Relaxed structures from a DFT study of the gas-phase abstraction Nb(CH3O)5 + NH2 → Nb(CH3O)4(HCHO) + NH3

They can include metastable forms and fragments. Learned potentials proposed many of the starting structures.

The products' complex (5 C, 17 H, 1 N, 1 Nb and 5 O atoms, doublet), relaxed in ωB97X-D3(BJ):
29
pbc="F F F"
Nb 0.331 0.093 0.46
C -2.332 1.469 -0.389
H -1.761 2.069 -1.122
H -2.995 0.772 -0.94
H -2.983 2.147 0.19
O -1.47 0.781 0.465
C 1.385 1.48 -2.047
H 2.278 0.84 -2.096
H 1.297 2.356 -2.702
H 0.018 -0.438 -2.315
O 0.697 1.504 -0.909
C 0.621 2.364 2.427
H 1.088 2.508 3.416
H -0.472 2.488 2.524
H 1.003 3.135 1.736
O 0.929 1.08 1.944
C 2.382 -2.037 -0.476
H 1.751 -2.834 -0.035
H 2.348 -2.122 -1.58
H 3.425 -2.21 -0.161
O 1.955 -0.78 -0.051
C -1.534 -2.2 1.302
H -1.599 -2.784 2.236
H -1.656 -2.906 0.457
H -2.368 -1.475 1.277
O -0.303 -1.541 1.235
N -0.43 -0.95 -1.555
H -1.435 -0.881 -1.67
H -0.17 -1.927 -1.621

The reactants' complex (5 C, 17 H, 1 N, 1 Nb and 5 O atoms, doublet), relaxed in ωB97X-D3(BJ):
29
pbc="F F F"
Nb 0.045 0.184 0.441
C -2.386 2.041 0.296
H -3.184 1.44 -0.176
H -2.852 2.737 1.014
H -1.876 2.627 -0.49
O -1.47 1.216 0.959
C 0.654 1.448 -2.36
H 1.182 0.528 -2.67
H 1.295 2.315 -2.596
H -0.274 1.55 -2.956
O 0.37 1.415 -0.995
C 2.707 1.383 1.279
H 2.592 2.142 0.486
H 3.469 0.651 0.958
H 3.057 1.876 2.201
O 1.483 0.736 1.526
C 1.513 -2.389 -0.371
H 0.703 -2.978 0.094
H 1.883 -2.924 -1.263
H 2.335 -2.33 0.367
O 1.085 -1.098 -0.728
C -1.781 -1.843 1.882
H -1.676 -2.375 2.843
H -2.133 -2.573 1.129
H -2.549 -1.056 1.992
O -0.555 -1.281 1.514
N -1.203 -0.878 -1.162
H -1.021 -0.693 -2.147
H -1.41 -1.871 -1.066
